Relaxed structures from a DFT study of the reaction B(C2H5)3(g) + NH2* → NH(B(C2H5)2)* + C2H6(g) (exchange with a surface group; the two bonds swap partners) at a surface Al atom on otherwise H-covered AlN(0001); H on three top atoms in four, a neighbouring Al bears H

They can include metastable forms, forms that only their symmetry keeps from distorting, and reference structures, such as a clean host or a free molecule. Many lattices were held, and may come from another functional. Learned potentials proposed many of the starting structures, and made any amorphous part.

A slab (48 Al, 4 B, 6 C, 9 F, 34 H and 49 N atoms), relaxed in r2SCAN+rVV10 with the first 45 atoms held:
150
Lattice="10.7519 0 0 -5.3759 9.3114 0 0 0 30" pbc="T T F"
F 3.006 1.156 6
F 8.248 2.026 6
F -0.502 3.026 6
F -2.37 4.259 6
F 2.872 5.129 6
F 4.874 6.13 6
F 3.006 7.363 6
F -2.504 8.233 6
F -0.502 9.234 6
B 3.584 0 6.457
B -1.792 3.104 6.457
B 3.584 6.208 6.457
H 8.96 0 6.987
H 0.896 1.552 6.987
H 6.272 1.552 6.987
H 3.584 3.104 6.987
H 0.896 4.656 6.987
H 6.272 4.656 6.987
H -1.792 6.208 6.987
H -4.48 7.76 6.987
H 0.896 7.76 6.987
N 3.584 0 7.997
N 8.96 0 7.997
N 0.896 1.552 7.997
N 6.272 1.552 7.997
N -1.792 3.104 7.997
N 3.584 3.104 7.997
N 0.896 4.656 7.997
N 6.272 4.656 7.997
N -1.792 6.208 7.997
N 3.584 6.208 7.997
N -4.48 7.76 7.997
N 0.896 7.76 7.997
Al 1.792 0 8.585
Al 7.168 0 8.585
Al -0.896 1.552 8.585
Al 4.48 1.552 8.585
Al 1.792 3.104 8.585
Al 7.168 3.104 8.585
Al -0.896 4.656 8.585
Al 4.48 4.656 8.585
Al -3.584 6.208 8.585
Al 1.792 6.208 8.585
Al -0.896 7.76 8.585
Al 4.48 7.76 8.585
N 1.789 0 10.468
N 7.164 -0.001 10.461
N -0.891 1.547 10.471
N 4.482 1.555 10.468
N 1.794 3.101 10.459
N 7.161 3.103 10.473
N -0.895 4.664 10.473
N 4.48 4.651 10.473
N -3.582 6.21 10.461
N 1.788 6.211 10.475
N -0.895 7.756 10.466
N 4.485 7.762 10.473
Al 0.901 1.546 11.092
Al 6.265 1.55 11.093
Al -1.792 3.104 11.076
Al 3.587 3.097 11.091
Al 0.899 4.654 11.078
Al 6.271 4.66 11.082
Al -1.79 6.218 11.096
Al 3.586 6.208 11.087
Al -4.474 7.765 11.093
Al 0.885 7.761 11.094
Al -1.79 9.31 11.088
Al 3.582 9.309 11.078
N 0.904 4.65 12.948
N 3.578 9.307 12.946
N 0.904 1.547 12.965
N 6.265 1.548 12.967
N -1.792 3.104 12.98
N 3.585 3.092 12.964
N 6.268 4.664 12.953
N -1.793 6.221 12.972
N 3.587 6.207 13.001
N -4.469 7.766 12.966
N 0.877 7.764 12.968
N -1.787 9.31 12.977
Al 7.14 3.109 13.549
Al -0.879 4.681 13.546
Al 1.803 0 13.611
Al 4.477 1.546 13.609
Al 9.868 1.524 13.551
Al 1.796 3.1 13.596
Al 4.491 4.623 13.569
Al -3.586 6.212 13.604
Al 1.758 6.213 13.555
Al -0.905 7.766 13.636
Al 4.502 7.789 13.565
Al 1.79 9.306 13.593
N 9.845 1.537 15.435
N 7.163 3.127 15.434
N -0.874 4.655 15.428
N 1.778 6.213 15.439
N 1.795 9.301 15.443
N 1.802 0.006 15.486
N 4.484 1.559 15.493
N 1.8 3.102 15.456
N 4.471 4.635 15.474
N 7.158 6.204 15.458
N -0.912 7.758 15.534
N 4.49 7.772 15.457
Al -1.789 3.106 15.707
Al 3.579 6.215 15.699
Al 3.589 0.013 16.101
Al 6.309 1.545 16.105
Al 0.883 1.563 16.118
Al 3.563 3.082 16.139
Al 0.908 4.648 16.117
Al -1.815 6.175 16.147
Al 6.28 4.674 16.151
Al -4.464 7.753 16.157
Al 0.906 7.774 16.166
Al 3.56 9.31 16.159
H 0.815 1.628 17.694
H 6.437 1.583 17.671
H 6.181 4.61 17.735
H 0.946 4.708 17.697
H -1.855 5.917 17.705
H -4.453 7.745 17.743
H 0.974 7.749 17.747
H 3.609 9.309 17.739
H 2.72 0.406 17.789
H 4.629 0.458 17.769
N 3.504 3.122 18.04
H 2.654 3.632 18.303
H 4.272 3.725 18.348
C 3.686 0.402 18.359
H -1.656 7.541 18.774
B 3.585 1.859 19.187
C -1.645 8.503 19.286
H 5.815 2.179 19.42
H 0.935 3.453 19.429
H 1.504 1.104 19.733
H -0.73 8.55 19.88
H -2.497 8.532 19.966
C 2.237 1.835 20.104
C 4.923 2.132 20.055
C 1.493 3.154 20.323
H 4.73 4.304 20.356
H 2.163 3.982 20.581
H 5.087 1.268 20.713
C 4.887 3.384 20.937
H 2.546 1.448 21.086
H 0.757 3.077 21.13
H 5.825 3.523 21.482
H 4.083 3.335 21.676

A slab (48 Al, 4 B, 6 C, 9 F, 34 H and 49 N atoms), relaxed in r2SCAN+rVV10 with the first 45 atoms held:
150
Lattice="10.7519 0 0 -5.3759 9.3114 0 0 0 30" pbc="T T F"
F 3.006 1.156 6
F 8.248 2.026 6
F -0.502 3.026 6
F -2.37 4.259 6
F 2.872 5.129 6
F 4.874 6.13 6
F 3.006 7.363 6
F -2.504 8.233 6
F -0.502 9.234 6
B 3.584 0 6.457
B -1.792 3.104 6.457
B 3.584 6.208 6.457
H 8.96 0 6.987
H 0.896 1.552 6.987
H 6.272 1.552 6.987
H 3.584 3.104 6.987
H 0.896 4.656 6.987
H 6.272 4.656 6.987
H -1.792 6.208 6.987
H -4.48 7.76 6.987
H 0.896 7.76 6.987
N 3.584 0 7.997
N 8.96 0 7.997
N 0.896 1.552 7.997
N 6.272 1.552 7.997
N -1.792 3.104 7.997
N 3.584 3.104 7.997
N 0.896 4.656 7.997
N 6.272 4.656 7.997
N -1.792 6.208 7.997
N 3.584 6.208 7.997
N -4.48 7.76 7.997
N 0.896 7.76 7.997
Al 1.792 0 8.585
Al 7.168 0 8.585
Al -0.896 1.552 8.585
Al 4.48 1.552 8.585
Al 1.792 3.104 8.585
Al 7.168 3.104 8.585
Al -0.896 4.656 8.585
Al 4.48 4.656 8.585
Al -3.584 6.208 8.585
Al 1.792 6.208 8.585
Al -0.896 7.76 8.585
Al 4.48 7.76 8.585
N 1.786 0 10.466
N 7.166 -0.001 10.459
N -0.893 1.549 10.472
N 4.482 1.557 10.467
N 1.792 3.103 10.459
N 7.163 3.104 10.473
N -0.895 4.662 10.473
N 4.481 4.652 10.473
N -3.583 6.21 10.461
N 1.788 6.21 10.475
N -0.894 7.754 10.466
N 4.484 7.762 10.473
Al 8.958 -0.001 11.081
Al 0.899 1.548 11.09
Al 6.268 1.551 11.088
Al -1.792 3.105 11.084
Al 3.585 3.1 11.09
Al 0.896 4.655 11.082
Al 6.271 4.659 11.085
Al -1.791 6.214 11.094
Al 3.584 6.208 11.089
Al -4.476 7.764 11.093
Al 0.888 7.761 11.092
Al -1.792 9.309 11.08
N 3.58 9.31 12.95
N 0.901 1.549 12.962
N 6.27 1.548 12.959
N -1.793 3.106 12.993
N 3.583 3.096 12.963
N 0.898 4.653 12.952
N 6.271 4.662 12.957
N -1.793 6.217 12.968
N 3.585 6.208 13.005
N -4.471 7.765 12.965
N 0.884 7.764 12.965
N -1.792 9.308 12.968
Al 1.796 0.004 13.601
Al 4.482 1.546 13.586
Al 9.87 1.526 13.561
Al 1.79 3.102 13.6
Al 7.137 3.106 13.561
Al 4.493 4.625 13.571
Al -0.881 4.684 13.563
Al -3.584 6.211 13.606
Al 1.757 6.211 13.564
Al -0.901 7.762 13.612
Al 4.501 7.79 13.567
Al 1.791 9.309 13.597
N 9.851 1.54 15.448
N 1.798 9.305 15.447
N 1.798 0.01 15.482
N 4.491 1.546 15.46
N 1.792 3.104 15.454
N 7.156 3.117 15.451
N 4.478 4.641 15.472
N -0.882 4.663 15.453
N 1.777 6.208 15.453
N 7.163 6.207 15.459
N -0.903 7.761 15.503
N 4.491 7.773 15.46
Al -1.793 3.106 15.714
Al 3.582 6.213 15.7
Al 3.591 0.01 16.009
Al 6.296 1.54 16.126
Al 0.891 1.571 16.147
Al 3.577 3.076 16.119
Al 8.937 0 16.163
Al 0.91 4.639 16.153
Al 6.28 4.676 16.169
Al -1.812 6.199 16.155
Al -4.464 7.752 16.153
Al 0.906 7.776 16.157
H 4.569 0.382 17.729
H 6.374 1.528 17.705
H 0.793 1.563 17.729
H 0.921 4.677 17.737
H -1.821 6.1 17.734
H -4.444 7.765 17.741
H 0.938 7.76 17.742
H 3.588 9.303 17.744
H 2.705 0.069 17.836
H 6.267 4.673 17.751
N 3.573 2.983 17.933
C 3.645 0.381 18.354
H 3.388 3.867 18.404
B 3.417 1.917 18.833
H -1.331 7.663 19.07
C -1.486 8.667 19.462
H 6.161 2.752 19.744
H -0.599 8.955 20.032
H 1.871 3.997 20.124
H -2.34 8.644 20.141
H 7.863 2.765 20.19
C 3.017 2.158 20.337
H 3.575 4.258 20.525
H 2.147 1.525 20.566
C 6.847 2.762 20.595
C 2.712 3.608 20.707
H 6.71 4.9 20.934
H 3.813 1.761 20.984
H 6.719 1.822 21.14
C 6.604 3.966 21.493
H 2.454 3.714 21.764
H 5.598 3.95 21.921
H 7.312 3.996 22.325

A slab (48 Al, 4 B, 6 C, 9 F, 34 H and 49 N atoms), relaxed in r2SCAN+rVV10 with the first 45 atoms held:
150
Lattice="10.7519 0 0 -5.3759 9.3114 0 0 0 30" pbc="T T F"
F 3.006 1.156 6
F 8.248 2.026 6
F -0.502 3.026 6
F -2.37 4.259 6
F 2.872 5.129 6
F 4.874 6.13 6
F 3.006 7.363 6
F -2.504 8.233 6
F -0.502 9.234 6
B 3.584 0 6.457
B -1.792 3.104 6.457
B 3.584 6.208 6.457
H 8.96 0 6.987
H 0.896 1.552 6.987
H 6.272 1.552 6.987
H 3.584 3.104 6.987
H 0.896 4.656 6.987
H 6.272 4.656 6.987
H -1.792 6.208 6.987
H -4.48 7.76 6.987
H 0.896 7.76 6.987
N 3.584 0 7.997
N 8.96 0 7.997
N 0.896 1.552 7.997
N 6.272 1.552 7.997
N -1.792 3.104 7.997
N 3.584 3.104 7.997
N 0.896 4.656 7.997
N 6.272 4.656 7.997
N -1.792 6.208 7.997
N 3.584 6.208 7.997
N -4.48 7.76 7.997
N 0.896 7.76 7.997
Al 1.792 0 8.585
Al 7.168 0 8.585
Al -0.896 1.552 8.585
Al 4.48 1.552 8.585
Al 1.792 3.104 8.585
Al 7.168 3.104 8.585
Al -0.896 4.656 8.585
Al 4.48 4.656 8.585
Al -3.584 6.208 8.585
Al 1.792 6.208 8.585
Al -0.896 7.76 8.585
Al 4.48 7.76 8.585
N 1.789 0.001 10.468
N 7.164 -0.001 10.46
N -0.891 1.548 10.471
N 4.482 1.556 10.468
N 1.794 3.102 10.46
N 7.161 3.103 10.472
N -0.894 4.664 10.473
N 4.48 4.651 10.474
N -3.582 6.21 10.46
N 1.787 6.211 10.475
N -0.894 7.757 10.466
N 4.485 7.762 10.472
Al 3.586 0 11.089
Al 8.958 -0.001 11.077
Al 0.902 1.547 11.093
Al 6.265 1.551 11.093
Al -1.792 3.105 11.076
Al 3.587 3.097 11.093
Al 0.899 4.654 11.081
Al 6.271 4.66 11.081
Al -1.789 6.218 11.095
Al 3.584 6.208 11.088
Al -4.474 7.765 11.091
Al 0.885 7.761 11.095
N 3.578 9.309 12.944
N 3.589 0.001 12.979
N 0.905 1.548 12.967
N 6.265 1.548 12.967
N -1.792 3.105 12.98
N 3.586 3.093 12.967
N 0.904 4.649 12.951
N 6.27 4.665 12.952
N -1.791 6.221 12.971
N 3.584 6.209 13.003
N -4.469 7.767 12.962
N 0.878 7.763 12.969
Al -0.879 4.681 13.549
Al 1.803 0 13.61
Al 4.48 1.548 13.615
Al 9.867 1.526 13.552
Al 1.797 3.1 13.602
Al 7.141 3.109 13.55
Al 4.493 4.626 13.566
Al -3.584 6.214 13.601
Al 1.756 6.212 13.562
Al -0.905 7.768 13.635
Al 4.502 7.791 13.561
Al 1.791 9.306 13.593
N 9.844 1.538 15.438
N 7.163 3.127 15.435
N -0.874 4.656 15.431
N 4.488 7.774 15.449
N 1.795 9.298 15.441
N 1.801 0.004 15.486
N 4.489 1.564 15.501
N 1.803 3.102 15.464
N 4.477 4.642 15.468
N 1.776 6.208 15.452
N 7.163 6.208 15.455
N -0.914 7.765 15.532
Al -1.79 3.108 15.715
Al 3.581 6.217 15.698
Al 3.587 0.021 16.104
Al 6.313 1.542 16.113
Al 0.882 1.561 16.119
Al 3.572 3.093 16.137
Al 0.904 4.642 16.135
Al 6.284 4.68 16.145
Al -1.812 6.181 16.146
Al -4.468 7.753 16.152
Al 0.903 7.776 16.168
Al 3.559 9.308 16.16
H 2.739 0.646 17.732
H 0.818 1.623 17.698
H 6.464 1.554 17.677
H 6.191 4.632 17.728
H 0.921 4.661 17.721
H -1.832 5.933 17.706
H 6.26 7.734 17.735
H 3.603 9.297 17.739
H 4.625 0.385 17.833
H 0.954 7.751 17.752
N 3.504 3.175 18.034
H 2.604 3.599 18.278
H 4.205 3.852 18.347
C 3.646 0.461 18.361
H -1.937 7.603 18.732
B 3.701 1.934 19.187
H 5.818 2.734 19.218
C -1.978 8.56 19.253
H -2.961 8.643 19.717
H 1.534 1.539 19.777
H 6.162 0.36 19.888
C 5.111 2.271 19.917
H 1.65 4.028 19.969
H -1.229 8.535 20.044
C 2.44 1.99 20.206
C 5.844 1.122 20.608
H 4.909 3.051 20.668
C 2.077 3.377 20.744
H 2.698 1.351 21.062
H 6.746 1.47 21.122
H 2.946 3.897 21.161
H 5.217 0.63 21.359
H 1.323 3.323 21.534

A slab (48 Al, 4 B, 6 C, 9 F, 34 H and 49 N atoms), relaxed in r2SCAN+rVV10 with the first 45 atoms held:
150
Lattice="10.7519 0 0 -5.3759 9.3114 0 0 0 30" pbc="T T F"
F 3.006 1.156 6
F 8.248 2.026 6
F -0.502 3.026 6
F -2.37 4.259 6
F 2.872 5.129 6
F 4.874 6.13 6
F 3.006 7.363 6
F -2.504 8.233 6
F -0.502 9.234 6
B 3.584 0 6.457
B -1.792 3.104 6.457
B 3.584 6.208 6.457
H 8.96 0 6.987
H 0.896 1.552 6.987
H 6.272 1.552 6.987
H 3.584 3.104 6.987
H 0.896 4.656 6.987
H 6.272 4.656 6.987
H -1.792 6.208 6.987
H -4.48 7.76 6.987
H 0.896 7.76 6.987
N 3.584 0 7.997
N 8.96 0 7.997
N 0.896 1.552 7.997
N 6.272 1.552 7.997
N -1.792 3.104 7.997
N 3.584 3.104 7.997
N 0.896 4.656 7.997
N 6.272 4.656 7.997
N -1.792 6.208 7.997
N 3.584 6.208 7.997
N -4.48 7.76 7.997
N 0.896 7.76 7.997
Al 1.792 0 8.585
Al 7.168 0 8.585
Al -0.896 1.552 8.585
Al 4.48 1.552 8.585
Al 1.792 3.104 8.585
Al 7.168 3.104 8.585
Al -0.896 4.656 8.585
Al 4.48 4.656 8.585
Al -3.584 6.208 8.585
Al 1.792 6.208 8.585
Al -0.896 7.76 8.585
Al 4.48 7.76 8.585
N 1.789 0.001 10.467
N 7.164 -0.001 10.46
N -0.89 1.548 10.47
N 4.482 1.556 10.467
N 1.794 3.102 10.46
N 7.161 3.103 10.472
N -0.894 4.664 10.473
N 4.48 4.651 10.473
N -3.581 6.21 10.46
N 1.787 6.211 10.475
N -0.894 7.756 10.466
N 4.485 7.762 10.472
Al 3.587 0 11.088
Al 8.958 -0.001 11.077
Al 0.902 1.547 11.093
Al 6.265 1.55 11.092
Al -1.791 3.105 11.076
Al 3.587 3.097 11.093
Al 0.9 4.654 11.082
Al 6.272 4.66 11.081
Al -1.789 6.218 11.095
Al 3.584 6.208 11.088
Al -4.474 7.765 11.09
Al 0.885 7.761 11.095
N 3.578 9.309 12.944
N 3.59 0.001 12.978
N 0.905 1.548 12.967
N 6.266 1.548 12.966
N -1.791 3.105 12.98
N 3.586 3.093 12.967
N 0.905 4.649 12.952
N 6.271 4.665 12.951
N -1.79 6.221 12.971
N 3.584 6.208 13.003
N -4.469 7.767 12.962
N 0.878 7.762 12.969
Al 7.141 3.109 13.55
Al -0.879 4.681 13.55
Al 1.804 0 13.609
Al 4.48 1.547 13.614
Al 9.867 1.526 13.551
Al 1.797 3.1 13.602
Al 4.493 4.626 13.565
Al -3.583 6.214 13.6
Al 1.756 6.212 13.563
Al -0.905 7.768 13.636
Al 4.502 7.791 13.56
Al 1.791 9.306 13.593
N 9.844 1.538 15.437
N 7.163 3.126 15.434
N -0.872 4.656 15.432
N 4.488 7.774 15.447
N 1.795 9.299 15.442
N 1.801 0.003 15.484
N 4.49 1.563 15.499
N 1.804 3.102 15.465
N 4.478 4.642 15.466
N 1.775 6.207 15.454
N 7.163 6.208 15.454
N -0.914 7.766 15.533
Al -1.789 3.107 15.714
Al 3.581 6.217 15.696
Al 3.586 0.022 16.105
Al 6.313 1.542 16.112
Al 0.882 1.559 16.117
Al 3.575 3.093 16.134
Al 0.904 4.641 16.139
Al 6.285 4.68 16.145
Al -1.812 6.181 16.145
Al -4.469 7.752 16.15
Al 0.902 7.776 16.168
Al 3.56 9.308 16.159
H 2.735 0.673 17.729
H 0.814 1.612 17.695
H 6.458 1.56 17.677
H 6.193 4.633 17.727
H 0.923 4.653 17.728
H -1.83 5.933 17.705
H 6.253 7.73 17.732
H 3.603 9.296 17.738
H 4.615 0.392 17.848
H 0.95 7.751 17.753
N 3.513 3.173 18.031
H 2.611 3.596 18.273
H 4.215 3.847 18.346
C 3.631 0.469 18.366
H -1.965 7.608 18.717
B 3.698 1.935 19.203
H 5.801 2.747 19.22
C -2.017 8.562 19.242
H 1.497 1.693 19.741
H -3.013 8.646 19.678
H 6.157 0.344 19.809
C 5.115 2.258 19.923
H -1.289 8.53 20.052
C 2.416 2.094 20.191
H 2.225 3.176 20.299
C 5.884 1.097 20.557
H 4.922 3.016 20.699
H 6.817 1.437 21.018
H 5.304 0.594 21.336
H 2.701 0.452 21.62
C 2.563 1.535 21.61
H 3.423 1.974 22.121
H 1.679 1.753 22.217

A slab (48 Al, 4 B, 6 C, 9 F, 34 H and 49 N atoms), relaxed in r2SCAN+rVV10 with the first 45 atoms held:
150
Lattice="10.7519 0 0 -5.3759 9.3114 0 0 0 30" pbc="T T F"
F 3.006 1.156 6
F 8.248 2.026 6
F -0.502 3.026 6
F -2.37 4.259 6
F 2.872 5.129 6
F 4.874 6.13 6
F 3.006 7.363 6
F -2.504 8.233 6
F -0.502 9.234 6
B 3.584 0 6.457
B -1.792 3.104 6.457
B 3.584 6.208 6.457
H 8.96 0 6.987
H 0.896 1.552 6.987
H 6.272 1.552 6.987
H 3.584 3.104 6.987
H 0.896 4.656 6.987
H 6.272 4.656 6.987
H -1.792 6.208 6.987
H -4.48 7.76 6.987
H 0.896 7.76 6.987
N 3.584 0 7.997
N 8.96 0 7.997
N 0.896 1.552 7.997
N 6.272 1.552 7.997
N -1.792 3.104 7.997
N 3.584 3.104 7.997
N 0.896 4.656 7.997
N 6.272 4.656 7.997
N -1.792 6.208 7.997
N 3.584 6.208 7.997
N -4.48 7.76 7.997
N 0.896 7.76 7.997
Al 1.792 0 8.585
Al 7.168 0 8.585
Al -0.896 1.552 8.585
Al 4.48 1.552 8.585
Al 1.792 3.104 8.585
Al 7.168 3.104 8.585
Al -0.896 4.656 8.585
Al 4.48 4.656 8.585
Al -3.584 6.208 8.585
Al 1.792 6.208 8.585
Al -0.896 7.76 8.585
Al 4.48 7.76 8.585
N 1.79 0.001 10.467
N 7.163 -0.001 10.46
N -0.89 1.548 10.47
N 4.482 1.557 10.467
N 1.795 3.103 10.46
N 7.16 3.103 10.472
N -0.894 4.666 10.472
N 4.48 4.652 10.473
N -3.581 6.21 10.459
N 1.788 6.211 10.475
N -0.895 7.757 10.466
N 4.485 7.761 10.471
Al 3.588 0.001 11.087
Al 0.902 1.548 11.091
Al 6.264 1.551 11.093
Al -1.791 3.106 11.074
Al 3.588 3.098 11.093
Al 0.899 4.655 11.082
Al 6.271 4.661 11.082
Al -1.789 6.219 11.097
Al 3.584 6.208 11.089
Al -4.474 7.765 11.091
Al 0.885 7.76 11.095
Al 3.582 9.31 11.074
N 3.58 9.308 12.94
N 3.592 0.003 12.977
N 0.906 1.549 12.965
N 6.264 1.548 12.968
N -1.791 3.108 12.978
N 3.588 3.093 12.967
N 0.903 4.651 12.951
N 6.269 4.667 12.952
N -1.791 6.224 12.974
N 3.584 6.208 13.006
N -4.468 7.766 12.962
N 0.876 7.761 12.968
Al 9.866 1.526 13.545
Al 7.141 3.11 13.547
Al 4.478 1.548 13.621
Al 1.799 3.103 13.599
Al 4.493 4.625 13.571
Al -0.88 4.683 13.552
Al -3.584 6.213 13.606
Al 1.755 6.213 13.565
Al -0.905 7.771 13.639
Al 4.503 7.791 13.562
Al -3.569 9.31 13.604
Al 1.792 9.303 13.587
N 9.843 1.539 15.427
N 7.163 3.127 15.428
N -0.877 4.659 15.437
N 1.8 9.293 15.431
N 1.806 0.001 15.476
N 4.486 1.566 15.512
N 1.805 3.108 15.458
N 4.475 4.641 15.475
N 1.774 6.207 15.455
N 7.161 6.205 15.461
N -0.914 7.772 15.538
N 4.491 7.774 15.451
Al -1.791 3.106 15.71
Al 3.58 6.218 15.699
Al 3.581 0.024 16.121
Al 6.32 1.538 16.096
Al 0.886 1.559 16.091
Al 0.901 4.641 16.138
Al 8.937 -0.001 16.157
Al 3.567 3.096 16.154
Al 6.283 4.673 16.15
Al -1.813 6.188 16.153
Al -4.465 7.755 16.154
Al 0.904 7.779 16.168
H 6.514 1.53 17.65
H 0.836 1.595 17.653
H 6.192 4.594 17.733
H 0.915 4.651 17.727
H -1.831 5.972 17.718
H -4.465 7.749 17.74
H 3.617 9.301 17.735
H 4.567 0.471 17.841
H 2.665 0.551 17.823
H 0.961 7.754 17.751
N 3.47 3.178 18.057
H 2.559 3.591 18.28
C 3.611 0.477 18.417
H 4.156 3.865 18.382
H -1.816 7.618 18.855
B 3.66 1.954 19.233
H 5.918 2.18 19.204
C -1.821 8.587 19.354
H 0.546 2.529 19.501
H 0.839 0.817 19.749
C 5.104 2.198 19.932
H -2.722 8.645 19.966
H -0.956 8.62 20.021
C 1.024 1.81 20.172
H 5 4.385 20.175
C 2.511 2.107 20.37
H 5.309 1.348 20.598
H 2.591 3.135 20.756
C 5.239 3.483 20.757
H 0.487 1.862 21.125
H 6.263 3.622 21.117
H 2.867 1.494 21.212
H 4.58 3.489 21.628

A slab (48 Al, 4 B, 4 C, 9 F, 28 H and 49 N atoms), relaxed in r2SCAN+rVV10 with the first 45 atoms held:
142
Lattice="10.7519 0 0 -5.3759 9.3114 0 0 0 30" pbc="T T F"
F 3.006 1.156 6
F 8.248 2.026 6
F -0.502 3.026 6
F -2.37 4.259 6
F 2.872 5.129 6
F 4.874 6.13 6
F 3.006 7.363 6
F -2.504 8.233 6
F -0.502 9.234 6
B 3.584 0 6.457
B -1.792 3.104 6.457
B 3.584 6.208 6.457
H 8.96 0 6.987
H 0.896 1.552 6.987
H 6.272 1.552 6.987
H 3.584 3.104 6.987
H 0.896 4.656 6.987
H 6.272 4.656 6.987
H -1.792 6.208 6.987
H -4.48 7.76 6.987
H 0.896 7.76 6.987
N 3.584 0 7.997
N 8.96 0 7.997
N 0.896 1.552 7.997
N 6.272 1.552 7.997
N -1.792 3.104 7.997
N 3.584 3.104 7.997
N 0.896 4.656 7.997
N 6.272 4.656 7.997
N -1.792 6.208 7.997
N 3.584 6.208 7.997
N -4.48 7.76 7.997
N 0.896 7.76 7.997
Al 1.792 0 8.585
Al 7.168 0 8.585
Al -0.896 1.552 8.585
Al 4.48 1.552 8.585
Al 1.792 3.104 8.585
Al 7.168 3.104 8.585
Al -0.896 4.656 8.585
Al 4.48 4.656 8.585
Al -3.584 6.208 8.585
Al 1.792 6.208 8.585
Al -0.896 7.76 8.585
Al 4.48 7.76 8.585
N 1.786 0.001 10.466
N 7.166 -0.001 10.459
N -0.893 1.549 10.472
N 4.483 1.557 10.467
N 1.793 3.103 10.459
N 7.162 3.104 10.472
N -0.895 4.662 10.473
N 4.48 4.652 10.473
N -3.583 6.21 10.46
N 1.788 6.21 10.474
N -0.893 7.754 10.466
N 4.484 7.763 10.473
Al 8.958 0 11.082
Al 0.899 1.549 11.09
Al 6.268 1.551 11.088
Al -1.792 3.105 11.084
Al 3.585 3.1 11.091
Al 0.897 4.655 11.083
Al 6.271 4.659 11.084
Al -1.79 6.214 11.094
Al 3.584 6.208 11.089
Al -4.476 7.764 11.091
Al 0.889 7.761 11.092
Al -1.792 9.31 11.079
N 6.27 1.549 12.959
N 0.901 1.55 12.962
N -1.793 3.106 12.992
N 3.583 3.096 12.964
N 0.9 4.652 12.953
N 6.271 4.663 12.955
N -1.792 6.216 12.967
N 3.584 6.209 13.004
N -4.471 7.766 12.962
N 0.884 7.765 12.965
N -1.791 9.309 12.967
N 3.58 9.31 12.951
Al 1.796 0.004 13.597
Al 4.483 1.547 13.588
Al 9.869 1.527 13.561
Al 1.792 3.102 13.602
Al 7.137 3.107 13.562
Al 4.493 4.626 13.569
Al -0.88 4.683 13.563
Al -3.584 6.212 13.603
Al 1.757 6.212 13.565
Al -0.901 7.763 13.61
Al 4.501 7.79 13.566
Al 1.791 9.31 13.599
N 9.85 1.54 15.449
N 1.796 9.308 15.449
N 1.798 0.01 15.477
N 4.492 1.546 15.463
N 1.795 3.104 15.458
N 7.155 3.12 15.452
N 4.478 4.643 15.469
N -0.879 4.661 15.451
N 1.777 6.21 15.456
N 7.164 6.209 15.455
N -0.905 7.76 15.501
N 4.492 7.774 15.458
Al -1.793 3.107 15.717
Al 3.582 6.215 15.701
Al 3.589 0.01 16.006
Al 6.297 1.544 16.135
Al 0.891 1.569 16.144
Al 3.579 3.079 16.121
Al -1.812 6.196 16.15
Al 8.937 -0.001 16.163
Al 0.912 4.639 16.158
Al 6.279 4.681 16.167
Al -4.463 7.753 16.152
Al 0.903 7.777 16.157
H 4.582 0.33 17.741
H 6.396 1.542 17.716
H 0.808 1.556 17.727
H 0.927 4.677 17.742
H 6.263 4.693 17.749
H -1.818 6.081 17.726
H -4.441 7.77 17.74
H 0.92 7.773 17.743
H 3.587 9.291 17.743
H 2.695 0.202 17.814
N 3.631 2.997 17.933
C 3.653 0.396 18.355
H 3.572 3.891 18.415
B 3.58 1.941 18.855
H -1.564 7.629 19.026
C -1.598 8.636 19.44
H -0.682 8.8 20.01
H -2.447 8.698 20.122
C 3.437 2.201 20.4
H 2.493 4.162 20.357
H 4.254 4.218 20.516
H 2.544 1.664 20.752
C 3.356 3.668 20.815
H 4.265 1.706 20.926
H 3.254 3.782 21.896
